Calculations on the B$_{\mathrm{Si}}$-Cu$_{\mathrm{i}}$ associate in alpha-quartz SiO$_{2}$ in P3$_{2}$21, no. 154 (charge -1, spin 1/2, about C2 symmetry) with HSE06 (remark: this charge is never the stable one) yield a total spin-up minus spin-down population of the B atoms of 0.00 electrons, a total spin-up minus spin-down population of the Cu atoms of 0.33 electrons, a total spin-up minus spin-down population of the O atoms of 0.43 electrons and a total spin-up minus spin-down population of the Si atoms of 0.23 electrons.

With r2SCAN, we obtain for an O atom (of a hydroxyl; neighbours In at 2.08 Å (which has 4 O), In at 2.15 Å (5 O); H at 0.981 Å; 0.98 Å from the defect) at an O vacancy holding two H (charge +2; as one H on metal and a hydroxyl; the missing O was bonded to 4 In; nearest metals In at 2.3 Å, In at 2.3 Å, In at 2.3 Å, In at 2.6 Å and Ga at 3.6 Å) in InGaZnO$_{4}$ in a low-density amorphous state at 5.53 g/cm³ (remark: such values missed their lab check; a learned potential made the glass; the sign means little, as η is near 1) a NQCC C_Q for ¹⁷O of 6.30 MHz and an electric-field-gradient (EFG) asymmetry η of 0.82.

With rev-vdW-DF2, we obtain for In in place of one Mo atom 4.0 Å below the stepped Mo(321) surface (remark: this method missed its lab check on pure metals) a substitutional impurity formation energy (μ_In set by gaseous InH$_{3}$ minus 3/2 H$_{2}$, μ_Mo by bulk solid Mo) of -1.07 eV.

With r2SCAN, we obtain for the V$_{\mathrm{Si}}$-F$_{\mathrm{i}}$ associate in c-Si (charge +1, Cs symmetry, atom: the defect's F, with 1 Si as neighbours) (remark: the structure may be metastable in r2SCAN) a highest single-atom vibrational wavenumber with all other atoms frozen of 549 cm⁻¹, an Einstein-oscillator wavenumber ν̃_E for one atom vibrating along its second-stiffest axis in an otherwise rigid lattice of 148 cm⁻¹ and a ν̃_E (softest axis, all other atoms fixed) of 144 cm⁻¹.

Calculations on the dissociation of Ru(acac)2* into Ru(CH$_{3}$C(O)CHC(CH$_{2}$)O)(acac)* and H* on the Ru(0001) surface (acac: acetylacetonate) with rev-vdW-DF2 (remark: this method missed its lab check) yield an activation energy from the adsorbed reactant of 0.23 eV.

With r2SCAN+rVV10, we obtain for the removal of one surface atom as HfCl4(g) on rearranged form of bare monoclinic HfO2(001), after adsorbing 8.5 HCl per nm² (1.05 nm² cell) (remark: not checked against measurements; a rebuilt layer, which a real surface needn't reach; an upper bound) a removal energy at the easiest site found, with any ligands taken from the surface of 3.49 eV.